{"formula": "interstitial H in amorphous In-Ga-Zn oxide (In:Ga:Zn = 3:1:2)", "case": "168-atom sample no. 3", "xc": "r2SCAN + transition-state theory", "remark": "a learned potential made the glass; not checked against measurements", "ratio of proton to deuteron diffusion coefficients at 100 °C": 3.6, "ratio of proton to deuteron diffusion coefficients at 200 °C": 2.7, "ratio of proton to deuteron diffusion coefficients at 300 °C": 2.3, "ratio of proton to deuteron diffusion coefficients at 400 °C": 2.0}
{"formula": "interstitial hydrogen in amorphous indium gallium oxide (In:Ga = 1:5)", "case": "N = 180 atoms, sample 2", "xc": "r2SCAN + transition-state theory", "remark": "a learned potential made the glass; not checked against measurements", "ratio of proton to deuteron diffusion coefficients at 100 °C": 1.1, "ratio of proton to deuteron diffusion coefficients at 200 °C": 1.1, "ratio of proton to deuteron diffusion coefficients at 300 °C": 1.2, "ratio of proton to deuteron diffusion coefficients at 400 °C": 1.2}
{"formula": "interstitial hydrogen in amorphous indium gallium zinc oxide (In:Ga:Zn = 1:2:1)", "case": "N = 171 atoms, sample 4", "xc": "r2SCAN + transition-state theory", "remark": "a learned potential made the glass; not checked against measurements", "ratio of proton to deuteron diffusion coefficients at 100 °C": 3.9, "ratio of proton to deuteron diffusion coefficients at 200 °C": 3.0, "ratio of proton to deuteron diffusion coefficients at 300 °C": 2.5, "ratio of proton to deuteron diffusion coefficients at 400 °C": 2.2}
{"formula": "interstitial hydrogen in amorphous indium gallium zinc oxide (In:Ga:Zn = 10:1:1)", "case": "N = 177 atoms, sample 2", "xc": "r2SCAN + transition-state theory", "remark": "a learned potential made the glass; not checked against measurements", "ratio of proton to deuteron diffusion coefficients at 100 °C": 3.5, "ratio of proton to deuteron diffusion coefficients at 200 °C": 2.3, "ratio of proton to deuteron diffusion coefficients at 300 °C": 1.9, "ratio of proton to deuteron diffusion coefficients at 400 °C": 1.7}
{"formula": "interstitial hydrogen in amorphous indium gallium oxide (In:Ga = 2:1)", "case": "N = 180 atoms, sample 1", "xc": "r2SCAN + transition-state theory", "remark": "a learned potential made the glass; not checked against measurements", "ratio of proton to deuteron diffusion coefficients at 100 °C": 3.1, "ratio of proton to deuteron diffusion coefficients at 200 °C": 2.3, "ratio of proton to deuteron diffusion coefficients at 300 °C": 2.0, "ratio of proton to deuteron diffusion coefficients at 400 °C": 1.8}
{"formula": "interstitial hydrogen in amorphous indium zinc oxide (In:Zn = 2:1)", "case": "N = 168 atoms, sample 7", "xc": "r2SCAN + transition-state theory", "remark": "a learned potential made the glass; not checked against measurements", "ratio of proton to deuteron diffusion coefficients at 100 °C": 2.1, "ratio of proton to deuteron diffusion coefficients at 200 °C": 1.7, "ratio of proton to deuteron diffusion coefficients at 300 °C": 1.5, "ratio of proton to deuteron diffusion coefficients at 400 °C": 1.4}
{"formula": "interstitial hydrogen in amorphous indium gallium zinc oxide (In:Ga:Zn = 1:1:2)", "case": "N = 162 atoms, sample 8", "xc": "r2SCAN + transition-state theory", "remark": "a learned potential made the glass; not checked against measurements", "ratio of proton to deuteron diffusion coefficients at 100 °C": 1.5, "ratio of proton to deuteron diffusion coefficients at 200 °C": 1.4, "ratio of proton to deuteron diffusion coefficients at 300 °C": 1.3, "ratio of proton to deuteron diffusion coefficients at 400 °C": 1.3}
{"formula": "interstitial hydrogen in amorphous indium gallium oxide (In:Ga = 1:1)", "case": "N = 180 atoms, sample 2", "xc": "r2SCAN + transition-state theory", "remark": "a learned potential made the glass; not checked against measurements", "ratio of proton to deuteron diffusion coefficients at 100 °C": 1.6, "ratio of proton to deuteron diffusion coefficients at 200 °C": 1.5, "ratio of proton to deuteron diffusion coefficients at 300 °C": 1.4, "ratio of proton to deuteron diffusion coefficients at 400 °C": 1.4}
{"formula": "interstitial hydrogen in amorphous indium gallium zinc oxide (In:Ga:Zn = 1:4:1)", "case": "N = 174 atoms, sample 2", "xc": "r2SCAN + transition-state theory", "remark": "a learned potential made the glass; not checked against measurements", "ratio of proton to deuteron diffusion coefficients at 100 °C": 2.3, "ratio of proton to deuteron diffusion coefficients at 200 °C": 1.8, "ratio of proton to deuteron diffusion coefficients at 300 °C": 1.7, "ratio of proton to deuteron diffusion coefficients at 400 °C": 1.6}
{"formula": "interstitial hydrogen in amorphous indium gallium zinc oxide (In:Ga:Zn = 2:2:1)", "case": "N = 168 atoms, sample 7", "xc": "r2SCAN + transition-state theory", "remark": "a learned potential made the glass; not checked against measurements", "ratio of proton to deuteron diffusion coefficients at 100 °C": 2.5, "ratio of proton to deuteron diffusion coefficients at 200 °C": 2.1, "ratio of proton to deuteron diffusion coefficients at 300 °C": 1.9, "ratio of proton to deuteron diffusion coefficients at 400 °C": 1.7}
{"formula": "interstitial hydrogen in amorphous indium gallium zinc oxide (In:Ga:Zn = 4:1:1)", "case": "N = 174 atoms, sample 5", "xc": "r2SCAN + transition-state theory", "remark": "a learned potential made the glass; not checked against measurements", "ratio of proton to deuteron diffusion coefficients at 100 °C": 2.9, "ratio of proton to deuteron diffusion coefficients at 200 °C": 2.0, "ratio of proton to deuteron diffusion coefficients at 300 °C": 1.7, "ratio of proton to deuteron diffusion coefficients at 400 °C": 1.6}
{"formula": "hydrogen interstitial (H_i) in a-InGaZnO₄ quenched at a rate of 270 K/ps", "case": "N = 168 atoms, sample 3", "xc": "r2SCAN + transition-state theory", "remark": "a learned potential made the glass; not checked against measurements", "ratio of proton to deuteron diffusion coefficients at 100 °C": 1.6, "ratio of proton to deuteron diffusion coefficients at 200 °C": 1.5, "ratio of proton to deuteron diffusion coefficients at 300 °C": 1.4, "ratio of proton to deuteron diffusion coefficients at 400 °C": 1.4}
{"formula": "interstitial hydrogen in amorphous gallium zinc oxide (Ga:Zn = 1:5)", "case": "N = 150 atoms, sample 3", "xc": "r2SCAN + transition-state theory", "remark": "a learned potential made the glass; not checked against measurements", "ratio of proton to deuteron diffusion coefficients at 100 °C": 1.7, "ratio of proton to deuteron diffusion coefficients at 200 °C": 1.7, "ratio of proton to deuteron diffusion coefficients at 300 °C": 1.7, "ratio of proton to deuteron diffusion coefficients at 400 °C": 1.6}
{"formula": "interstitial hydrogen in amorphous indium gallium zinc oxide (In:Ga:Zn = 2:1:2)", "case": "N = 161 atoms, sample 2", "xc": "r2SCAN + transition-state theory", "remark": "a learned potential made the glass; not checked against measurements", "ratio of proton to deuteron diffusion coefficients at 100 °C": 1.3, "ratio of proton to deuteron diffusion coefficients at 200 °C": 1.4, "ratio of proton to deuteron diffusion coefficients at 300 °C": 1.4, "ratio of proton to deuteron diffusion coefficients at 400 °C": 1.3}
{"formula": "interstitial hydrogen in amorphous indium gallium zinc oxide (In:Ga:Zn = 1:3:2)", "case": "N = 168 atoms, sample 4", "xc": "r2SCAN + transition-state theory", "remark": "a learned potential made the glass; not checked against measurements", "ratio of proton to deuteron diffusion coefficients at 100 °C": 2.4, "ratio of proton to deuteron diffusion coefficients at 200 °C": 1.9, "ratio of proton to deuteron diffusion coefficients at 300 °C": 1.7, "ratio of proton to deuteron diffusion coefficients at 400 °C": 1.6}
{"formula": "interstitial hydrogen in amorphous indium zinc oxide (In:Zn = 1:5)", "case": "N = 150 atoms, sample 1", "xc": "r2SCAN + transition-state theory", "remark": "a learned potential made the glass; not checked against measurements", "ratio of proton to deuteron diffusion coefficients at 100 °C": 2.2, "ratio of proton to deuteron diffusion coefficients at 200 °C": 1.8, "ratio of proton to deuteron diffusion coefficients at 300 °C": 1.6, "ratio of proton to deuteron diffusion coefficients at 400 °C": 1.5}
{"formula": "interstitial H in amorphous In-Ga-Zn oxide (In:Ga:Zn = 5:1:3)", "case": "168-atom sample no. 5", "xc": "r2SCAN + transition-state theory", "remark": "a learned potential made the glass; not checked against measurements", "ratio of proton to deuteron diffusion coefficients at 100 °C": 3.0, "ratio of proton to deuteron diffusion coefficients at 200 °C": 2.2, "ratio of proton to deuteron diffusion coefficients at 300 °C": 1.9, "ratio of proton to deuteron diffusion coefficients at 400 °C": 1.7}
{"formula": "interstitial hydrogen in amorphous indium gallium zinc oxide (In:Ga:Zn = 4:2:3)", "case": "N = 168 atoms, sample 4", "xc": "r2SCAN + transition-state theory", "remark": "a learned potential made the glass; not checked against measurements", "ratio of proton to deuteron diffusion coefficients at 100 °C": 2.2, "ratio of proton to deuteron diffusion coefficients at 200 °C": 1.7, "ratio of proton to deuteron diffusion coefficients at 300 °C": 1.5, "ratio of proton to deuteron diffusion coefficients at 400 °C": 1.4}
{"formula": "interstitial hydrogen in amorphous indium gallium zinc oxide (In:Ga:Zn = 2:1:1)", "case": "N = 171 atoms, sample 5", "xc": "r2SCAN + transition-state theory", "remark": "a learned potential made the glass; not checked against measurements", "ratio of proton to deuteron diffusion coefficients at 100 °C": 2.2, "ratio of proton to deuteron diffusion coefficients at 200 °C": 1.9, "ratio of proton to deuteron diffusion coefficients at 300 °C": 1.8, "ratio of proton to deuteron diffusion coefficients at 400 °C": 1.7}